DFT results

A Ga atom (bonded to 4 O; 3.56 Å from the defect) at an O vacancy (charge +2; the missing O was bonded to 1 In, 1 Ga and 1 Zn; nearest metals Ga at 2.4 Å, In at 2.5 Å, Zn at 2.6 Å, Ga at 2.8 Å and Zn at 3.3 Å) in InGaZnO₄ (amorphous, low density, 5.24 g/cm³) was studied in r2SCAN (remark: such values missed their lab check; a learned potential made the glass), where its quadrupole coupling C_Q of ⁷¹Ga equals 16.4 MHz and its field-gradient asymmetry η equals 0.76. A Ga atom (bonded to 5 O; to 4 O without the defect; 3.62 Å from the defect) at an O vacancy holding one H (charge +1; as H on metal; the missing O was bonded to 3 Ga; nearest metals Ga at 1.5 Å, Ga at 1.9 Å, Ga at 3.4 Å, Ga at 3.6 Å and Ga at 3.6 Å) in amorphous In-Ga-O with In:Ga = 1:5 was studied in r2SCAN (remark: such values missed their lab check; a learned potential made the glass; includes a lasting rearrangement of the glass), where its quadrupole coupling C_Q of ⁷¹Ga equals 10.7 MHz and its field-gradient asymmetry η equals 0.71. Within HSE06 on r2SCAN geometries, a Ga atom (bonded to 4 O at 1.82 to 1.88 Å) (the 3rd highest in coupling of 3 such) in amorphous oxide with a metal composition of In:Ga:Zn = 1:4:1 (melt-quench model no. 3, without defects) (remark: such values missed their lab check; a learned potential made the glass) is found to have a quadrupole coupling C_Q of ⁷¹Ga of 12.4 MHz. Within r2SCAN, a Ga atom (bonded to 5 O; to 4 O without the defect; 2.64 Å from the defect) at interstitial H (charge -1; as a hydroxyl; nearest metals Zn at 2.5 Å, Ga at 2.6 Å, Ga at 2.6 Å, Zn at 2.7 Å and Zn at 2.9 Å) in amorphous Ga-Zn-O with Ga:Zn = 1:1 (remark: such values missed their lab check; a learned potential made the glass; metals trap two of the electrons) is found to have a quadrupole coupling C_Q of ⁷¹Ga of -9.4 MHz and a field-gradient asymmetry η of 0.66.